Simulation summary

1. monoclinic BaGeO4Sr (No. 11): DFT-PBEsol E_f -2.53 eV atom⁻¹
2. La5CSe4 (I4), P substituting for Se, 1 in 12: DFT-r2SCAN lattice parameter a 9.475 Å, length of lattice vector c 6.054 Å, ⟨d⟩ from the doped site to its 6 NNs 2.972 Å, relative variation of the volume per atom -0.108 %
3. rhombohedral C4Ti5W3 (No. 160), Hf atom occupying a W lattice site (site 3 of 3), 1/12 substitution: r2SCAN+D3(BJ)-ATM ΔE_sub -0.89 eV
4. tetragonal O6Ta2V (No. 136): vdW-DF2 (remark: not the ground state) largest single-site spin moment (m_max) 2.393 Bohr magnetons
5. monoclinic MgN6Ti5 (No. 12): DFT-PBEsol cell volume per atom 9.3 Å3/atom
6. tetragonal Co2IrNb (No. 123), neutral Co vacancy defect, 32-atom cell, chemical potentials of the pure elements: DFT-PBEsol defect formation enthalpy ΔHf 2.28 eV
7. orthorhombic NiO5Ti2 (No. 63), neutral O vacancy defect (next to 2 Ni and 2 Ti), 48-atom host supercell: DFT-HSE06 calculated HOMO-LUMO gap 0.176 eV, total magnetic moment per cell 10 Bohr magnetons, largest single-site spin moment (m_max) 1.729 Bohr magnetons
8. tetragonal Ge2LaNbO8 (No. 82), neutral Nb vacancy defect, 60-atom cell, chemical potentials of the pure elements: DFT-PBEsol defect formation enthalpy ΔHf 13.72 eV
9. monoclinic GeO4Ti (No. 8), neutral O vacancy defect (site 1 of 8), 36-atom cell, chemical potentials of the pure elements: optB86b-vdW (remark: doubtful: it includes the strain energy of another functional's geometry) defect formation enthalpy ΔHf 4.36 eV
10. Rh5In6 (Immm), (001) surface, 6.8 Å film: HSEsol DOS near EF (about ±0.2 eV) 0.362 states/eV per atom
11. hexagonal CuGaN2Ti4 (No. 187), neutral Ga on the N site, 32-atom host supercell: rMS-RPBEl DOS near EF (about ±0.4 eV) 0.567 states/eV per atom
12. cubic Cs2H6Pd (No. 225): DFT-HSE06 Hill shear modulus 5.47 GPa, E_VRH 14.30 GPa, C11 19.83 GPa, C12 8.53 GPa, C44 5.36 GPa, Hill-averaged Poisson ratio 0.306
13. 9R-BaRuO3 (R-3m), Ca substituting for Ba (site 2 of 2), 1 in 6: SOGGA DOS near EF (about ±0.4 eV) 0.596 states/eV per atom
14. monoclinic BaCu2Sr3 (No. 12), (110)-oriented surface, 4.2-Å-thick slab: DFT-PBEsol DOS near EF (about ±0.2 eV) 0.817 states/eV per atom
15. monoclinic OSe2 (No. 5): DFT (LDA) cell volume per atom 17.4 Å3/atom
16. monoclinic In4S3Se3 (No. 5), (100)-oriented surface, 14.7-Å-thick slab: HSEsol (remark: doubtful: it includes the strain energy of another functional's geometry) γ_surf 0.39 J m-2
17. monoclinic Mg2O8Zr3 (No. 12), Sb atom occupying a Zr lattice site (site 2 of 2), 1/6 substitution: DFT-r2SCAN ΔE_sub 7.63 eV
18. trigonal Cl6CsLiSn (No. 149), (11-20)-oriented surface, 9.8-Å-thick slab: DFT-PBEsol calculated direct band gap 1.474 eV
19. monoclinic Ge6Se3SnTe4 (No. 8), neutral Se vacancy defect (site 1 of 3), 42-atom cell, chemical potentials of the pure elements: DFT (LDA) (remark: doubtful: it includes the strain energy of another functional's geometry) defect formation enthalpy ΔHf 2.96 eV
20. hexagonal Ni3Zn4 (No. 176), neutral C interstitial, 28-atom simulation cell, Ni-rich chemical potentials: DFT-r2SCAN defect formation enthalpy ΔHf 2.02 eV
21. hexagonal Cu2Sc3Zn3 (No. 189), Al atom occupying a Zn lattice site, 1/9 substitution: DFT-PBEsol ΔE_sub -0.30 eV
22. hexagonal SnYbZn (No. 186), (10-10)-oriented surface, 8.0-Å-thick slab: DFT-r2SCAN average nearest-neighbor distance ⟨dNN⟩ 2.855 Å, slab thickness between the outermost nuclei 6.874 Å, shortest interatomic distance d_min 2.737 Å
23. orthorhombic IO2PbSb (No. 63), (100)-oriented surface, 5.7-Å-thick slab: HISS (remark: doubtful: it includes the strain energy of another functional's geometry) γ_surf 0.34 J m-2
24. tetragonal AgCa2Ga6Sn (No. 115), neutral Ca vacancy defect, 30-atom cell, chemical potentials of the pure elements: DFT-PBEsol defect formation enthalpy ΔHf 2.42 eV